Computed values

When tetragonal CaCoRhAs₂ (I4̄m2, #119) is calculated with r²SCAN, the plasma frequency is 2.59 eV, the rms Fermi velocity is 3.51 ×10⁵ m/s, the resistivity times mean free path is 27.2 ×10⁻¹⁶ Ω m², the lowest plasma frequency is 2.39 eV, the highest plasma frequency is 2.95 eV and the resistivity times mean free path along best axis is 21.8 ×10⁻¹⁶ Ω m².
We ran r²SCAN on CoNi2 (Cmcm) and found that its plasma frequency is 6.77 eV, its rms Fermi velocity is 4.63 ×10⁵ m/s, its resistivity times mean free path is 6.90 ×10⁻¹⁶ Ω m², its lowest plasma frequency is 6.65 eV, its highest plasma frequency is 6.83 eV and its resistivity times mean free path along best axis is 6.45 ×10⁻¹⁶ Ω m².
When cubic Y₇S₈ (Fm3̄m, #225) is calculated with r²SCAN, the plasma frequency is 4.39 eV, the rms Fermi velocity is 7.16 ×10⁵ m/s and the resistivity times mean free path is 19.5 ×10⁻¹⁶ Ω m².
We ran r²SCAN on Pt6Ag5 (C2/m) and found that its plasma frequency is 4.38 eV, its rms Fermi velocity is 4.35 ×10⁵ m/s, its resistivity times mean free path is 13.2 ×10⁻¹⁶ Ω m², its lowest plasma frequency is 3.00 eV, its highest plasma frequency is 5.94 eV and its resistivity times mean free path along best axis is 7.61 ×10⁻¹⁶ Ω m².